{"formula": "unpassivated, adsorbate-free Si(001) surface, 2×1", "case": "reaction Ge2H6(g) → Ge2H5* + H* (dissociative adsorption) at neighbouring atoms of two dimers in one row (bare Si and bare Si), cell cross-section 2.36 nm² parallel to the surface", "xc": "r2SCAN+rVV10", "d(Ge–Si) at the TS (bond formed) [Å]": 3.16, "d(H–Si) at the TS (bond formed) [Å]": 1.84, "d(Ge–H) at the TS (bond cleaved) [Å]": 1.67, "lower bound on the TS imaginary frequency [cm-1]": 81}
{"formula": "H/Si(110) surface, H-covered everywhere but the reaction site", "case": "reaction GeH4(g) → GeH3* + H* (dissociative adsorption; GeH3 goes to the Si atom and H to the Ge atom) at two bonded surface atoms (bare Si and bare Ge), cell cross-section 1.25 nm² parallel to the surface", "xc": "r2SCAN+rVV10", "d(Ge–Si) at the TS (bond formed) [Å]": 2.64, "d(H–Ge) at the TS (bond formed) [Å]": 2.21, "d(Ge–H) at the TS (bond cleaved) [Å]": 1.90, "lower bound on the TS imaginary frequency [cm-1]": 590}